We ran PBEsol ΔSCF on r²SCAN+rVV10 geometries on a C atom (in C4H10O3P; bonded to 2 H and 2 C; one of 2 alike) of reacted BuPO3H2 (split into C4H10O3P (on Hf) and H (on O)) on am-HfO2 with a surface OH concentration of 6.7 per nm² (coverage 0.42 × 10¹⁴ cm⁻²) (remark: its lab check passed, but had no case like this; one small patch, and a learned potential made the glass; other products may be lower) and found that its binding energy Eb of the carbon 1s level with respect to the vacuum level of the surface without adsorbates (calibrated to one measured line) is 289.82 eV. When a C atom (in CO; bonded to O, and to 4 Cu of the surface) of the adsorbed product of the step CoCp(CO)2 → Co(C5H5)(CO)* + CO* on adsorbate-free Cu(100) (coverage 0.99 × 10¹⁴ cm⁻²) is calculated with RPBE ΔSCF on r²SCAN+rVV10 geometries (remark: its lab check passed, but had no case like this; the product may have lower forms), the C 1s core-level binding energy relative to EF (calibrated against one experimental peak) is 285.43 eV. We ran RPBE ΔSCF on r²SCAN+rVV10 geometries on a C atom (in C8H22N2Si; bonded to N and 3 C; C-N 1.48 Å, C-C 1.53 Å) of reacted SiH2(NHtBu)2 (turned into C8H23N2Si (with H from the slab, on Ru)) on Ru(0001), with a full layer of H in fcc hollows (coverage 0.63 per nm²) (remark: its lab check passed, but had no case like this; other products may be lower; the hole is probably overscreened in this small cell; a charge-transfer final state, so the main line may lie higher) and found that its C 1s core-level binding energy relative to EF (calibrated against one experimental peak) is 286.62 eV. We ran PBEsol ΔSCF on r²SCAN+rVV10 geometries on a C atom (in a molecule with no bond to the surface; bonded to 3 H and N; one of 8 alike) of intact adsorbed Hf(NMe2)4 on β-Si3N4(0001) with 6.0 NH2 and 6.0 NH per nm² (coverage 0.67 per nm²) (remark: its lab check passed, but had no case like this) and found that its binding energy Eb of the carbon 1s level with respect to the vacuum level of the surface without adsorbates (calibrated to one measured line) is 290.24 eV. When a C atom (in C6H18HfN3; bonded to 3 H and N; one of 6 alike) of reacted Hf(NMe2)4 (split into C6H18HfN3 (on O and Ti) and C2H6N (on Ti)) on pristine rutile TiO2(110) (coverage 0.87 × 10¹⁴ cm⁻²) is calculated with HSE06 ΔSCF on r²SCAN+rVV10 geometries (remark: its lab check passed, but had no case like this; other products may be lower), the binding energy Eb of the carbon 1s level with respect to the vacuum level of the surface without adsorbates (calibrated to one measured line) is 291.12 eV. When a C atom (in C2H6In; bonded to 3 H and In, and to Al of the surface) of reacted InMe3 (split into C2H6In (on Al and F) and CH3 (on Al)) on AlN(0001), with three F for every four top Al atoms (coverage 1.00 per nm²) is calculated with PBEsol ΔSCF on r²SCAN+rVV10 geometries (remark: its lab check passed, but had no case like this; the slab has an unscreened polarization field; the slab's own field lowers the top's lines by roughly 0.55 eV against the substrate's; other products may be lower), the binding energy Eb of the carbon 1s level with respect to the vacuum level of the surface without adsorbates (calibrated to one measured line) is 290.54 eV. When a C atom (in a molecule with no bond to the surface; bonded to O and Co; one of 6 alike) of intact adsorbed dicobalt hexacarbonyl tert-butylacetylene on (101)-oriented α-cristobalite SiO2 with a single-silanol surface concentration of 4.9 × 10¹⁴ cm⁻² (coverage 0.61 × 10¹⁴ cm⁻²) is calculated with HSE06 ΔSCF on r²SCAN+rVV10 geometries (remark: its lab check passed, but had no case like this; less sure, as electrons probably drifted into a level that the hole pulls down), the binding energy Eb of the carbon 1s level with respect to the vacuum level of the surface without adsorbates (calibrated to one measured line) is 293.23 eV. When a C atom (in C2H5Zn; bonded to 3 H and C) of reacted ZnEt2 (split into C2H5Zn (on O) and C2H5 (on Al)) on pristine surface of amorphous Al2O3 (coverage 0.90 × 10¹⁴ cm⁻²) is calculated with PBEsol ΔSCF on r²SCAN+rVV10 geometries (remark: its lab check passed, but had no case like this; one small patch, and a learned potential made the glass; other products may be lower), the binding energy Eb of the carbon 1s level with respect to the vacuum level of the surface without adsorbates (calibrated to one measured line) is 290.13 eV.